HSE06 run on N dangling bond backed by two Ga and one Al, with the N replaced by Se, near the Si3N4/polar Al0.25Ga0.75N interfaces, 1.1 Å from the Si3N4/N-face Al0.25Ga0.75N(000-1) interface (interface 2), on the Al0.25Ga0.75N side (remark: one site in one model; not checked against measurements) finished: passivation reaction energy (negative if exothermic) exchanging atoms with trigonal Se and N2 molecules (Fermi level at mid-gap of Al0.25Ga0.75N) = -0.99 eV
HISS run on an N dangling bond (backed by two Si) with Se in place of the N near the interface of nitrided SiO2 on Si(110), 0.2 Å into the Si from interface 2 (remark: one site in one model; the defect moves or rebonds away from this site; not checked against measurements) finished: passivation reaction energy (negative if exothermic) exchanging atoms with trigonal Se and N2 molecules (Fermi level at mid-gap of Si) = 0.78 eV
HSE06 run on an N dangling bond (backed by three Ga) with Se in place of the N near the interface of SiO2 on the polar faces of GaN, 1.1 Å into the GaN from interface 2, the N face, (000-1), of GaN against SiO2 (remark: one site in one model; not checked against measurements) finished: passivation reaction energy (negative if exothermic) exchanging atoms with trigonal Se and N2 molecules (Fermi level at mid-gap of GaN) = -0.72 eV